Crystal	Symmetry	Case	Method	Remark	Result
beta-Si$_{3}$N$_{4}$	#176	Rh replacing Si, charge -2, spin 3/2, about Cs symmetry, nucleus: N with 3 Si at 1.70 to 1.75 Å, 4.53 Å from the atom with the most spin, mean of 2 alike	HSE06	-	integrated p spin density inside the atomic PAW sphere 0.003 electrons
clean Co(0001)	-	Br atom (bonded to Hf, and to 3 Co of the surface; one of 2 alike) of intact adsorbed HfBr4, coverage 1.19 per nm²	r2SCAN+rVV10	-	d_Br-Hf 2.68 Å; shortest Br–Co bond length to the surface 2.68 Å; longest adsorbate–surface Br–Co bond 2.84 Å; perpendicular height above the outermost heavy atom of the adsorbate-free substrate 2.4 Å
La on Ta's site in amorphous Ru37Ta37N26	-	mean over sites	r2SCAN	not checked against measurements; a learned potential made the glass; only 2 sites gave a value	ΔE$_{sub}$, reference: bulk La, bulk Ta 1.01 eV
HfO2 on Ge(001)	-	Ge atom (bonded to 1 F at 1.78 Å and 3 Ge at 2.45 to 2.46 Å; bonded to the added F; 0.7 Å into the Ge from the interface) at a Ge dangling bond (backed by three Ge) with added F (charge 0; 0.1 Å into the amorphous HfO2 from the interface) in a stack	HSE06 ΔSCF	atoms' shifts narrowly missed their lab check; one small model of the interface; includes a wider rearrangement of the stack; atoms move off their sites	Ge 2p binding energy shift with respect to the same atom without the defect 0.36 eV
wurtzite AlN	-	Hf-Ge pair (Hf$_\text{Al}$–Ge$_\text{Al}$), in its lowest form at each charge	HSE06	not checked against measurements	change in defect formation energy at -1.5% volumetric strain under hydrostatic deformation, charge state 0 291 meV; change in defect formation energy at +1.5% volumetric strain under hydrostatic deformation, charge state 0 -284 meV; formation enthalpy change of the defect in charge state 0 with -2% equibiaxial strain in the (001) plane 472 meV; formation enthalpy change of the defect in charge state 0 with +2% equibiaxial strain in the (001) plane -486 meV; formation enthalpy change of the defect in charge state 0 with uniaxial loading along [100] to -1% strain, preferred orientation 74 meV; formation enthalpy change of the defect in charge state 0 with uniaxial loading along [100] to +1% strain, preferred orientation -102 meV
atomic I adsorbed on Si-terminated NbSi$_{2}$(10$\bar{1}$2) precovered with 15.6 Si per nm²	-	1.53 nm² cell	rev-vdW-DF2	the surface itself rearranges; the layer rearranges into a lower form than its reference; an adsorbed state may be short-lived; the layer has a lower arrangement that the search missed; the layer is metastable	sum of net atomic Bader charges over the adsorbate -0.46 e; adsorption-induced work function change 0.02 eV; upper end of the adsorbate's harmonic vibrational spectrum 133 1/cm
monoclinic HfO$_{2}$	#14	Cu-Mg pair (Cu$_\text{i}$–Mg$_\text{Hf}$), charge -1, atom: Mg with 6 O at 1.99 to 2.40 Å and 1 Cu at 2.41 Å, part of the defect	r2SCAN ΔSCF	such values missed their lab check, which had only other elements; the frozen core may make Mg's shifts 10 to 20% too large	Mg 2p core-level binding energy shift relative to substitutional Mg on the Hf site in charge state -2 0.06 eV; initial-state contribution to the Mg 2p core-level shift relative to substitutional Mg on the Hf site in charge state -2 0.25 eV; core-hole screening contribution to the Mg 2p binding-energy shift with respect to substitutional Mg_Hf with charge -2 -0.19 eV
decomposition of TiCl$_{4}$* to TiCl$_{3}$* + Cl* over aluminum-terminated Al$_{3}$Ti(110) with preadsorbed hydrogen (17.1 atoms/nm²)	-	1.4 nm² cell	optB88-vdW//rev-vdW-DF2	the same calculation in rev-vdW-DF2 missed its lab check on clean surfaces' barriers; the search may have missed a lower arrangement of the layer	E$_{a}$,app (from the gas-phase reactant) -1.33 eV